First-principles data

compound	symmetry	system	functional	remark	theoretical bandgap energy [eV]
Sc<sub>2</sub>TeSe	P-6m2, hexagonal	uniaxial [0001] strain of +4.5%, laterally clamped	HSE06	-	0.00
Mo-Ir-Pt compound Mo<sub>4</sub>Ir<sub>3</sub>Pt	Cmm2, orthorhombic	-	HSE06	-	0.00
Ga<sub>4</sub>GeSb<sub>2</sub>Te	I-42m, tetragonal	-	WC	doubtful: the gap is so narrow that the bands may be crossed or inverted	0.03
copper vanadium sulfide (Cu<sub>2</sub>VS<sub>4</sub>)	P-42m, tetragonal	-	HSEsol	-	0.00